MACE-MPA-0 (machine-learned potential) gives Al4BAs4Sb (R3m) a C44 of 28.44 GPa, a Poisson's ratio (Hill) of 0.326, an estimated Vickers hardness (empirical correlation) of 4.635 GPa, a polycrystalline longitudinal elastic wave velocity vl of 5.485 km s⁻¹, a transverse sound velocity vt of the polycrystalline aggregate of 2.789 km s⁻¹ and an elastic Debye temperature θD of 328.5 K.

PBEsol predicts that Pb4CdS3Se2 (I4/mmm) (uniaxial strain ∥ [001]: -2.4%) (remark: doubtful: the gap is so narrow that the bands may be inverted) has an electron band mass of 0.19 mₑ.

PBEsol gives FeRh2Al (P4/mmm) (120° spiral magnetic order) a near-Fermi-level density of states (DOS, window half-width ≈ 0.4 eV) of 0.875 states/eV per atom, a highest spin moment of any atom of 3.172 μ_B and an energy relative to the FM-initialized state of 95.87 meV per Fe atom.

HSE06 predicts that AgPO3 (silver metaphosphate) (R-3) has a computed Eg^dir of 2.881 eV.

r²SCAN gives La2TiZnAs2O2 (P-4m2) (with the lattice vectors of La2TiZnSb2O2) a mean nearest-neighbor separation of 2.519 angstrom and an As-site bond length averaged over the 4 nearest neighbours of 2.614 angstrom.

MS-PBEl predicts that NbS (niobium monosulfide) (Fm-3m) has a computed Eg of 0.00 eV.

r²SCAN gives Cu2SiSe3 (Cc) (+4.5% biaxial strain in the (100) plane) an E_onset (α = 10 μm⁻¹) of 1.092 eV, a reflectance R at λ = 589 nm of 30.07 %, a refractive index at 589 nm of 2.991, an imaginary refractive index (589 nm) of 1.086, a refractive index at 193 nm of 2.223 and an imaginary refractive index (193 nm) of 1.870.

HSE06+D3 predicts that CH4 (methane) (I-43m) (at 1 GPa) has a computed Eg of 9.70 eV.

r2SCAN+D3(BJ) gives HfSe3 (hafnium triselenide) (Cmcm) (biaxially strained by +1% in the (010) plane, cell otherwise fixed) an elastic strain energy of 2.013 meV atom⁻¹ and a mean in-plane stress (negative in compression) of 1.371 GPa.

vdW-DF-cx+U predicts that CaTiSeO6 (P-31c) (remark: doubtful: it includes the strain energy of another functional's geometry) has an E − E(P312 ordering) of -3.680 meV atom⁻¹.

PET-OMat-S (machine-learned potential) predicts that Os4FeGa5 (P4/mmm) (remark: without LO-TO splitting) has an ω_max(Γ) of 223 cm⁻¹.

PBEsol gives Sr4PBr5 (C2/m) a formation energy from the elements of -2.03 eV/atom.

MACE-MPA-0 (machine-learned potential) gives MgLaPtIn3 (Pmma) (-4.5% (001) biaxial strain) an atomic volume of 22.7 A^3/atom.

r²SCAN gives A-type lanthanum oxide a computed Eg of 4.28 eV. As measured, La2O3 (P-3m1) has a band gap of 5.8 eV (hexagonal).

PBEsol gives Sc2Cu6Ge (C2/m) (at 3 GPa) a near-Fermi-level density of states (DOS, window half-width ≈ 0.2 eV) of 0.526 states/eV per atom.

r2SCAN+rVV10 predicts that In7GaSe5S3 (P3m1) (at 4.5 GPa) has a computed Eg of 0.93 eV.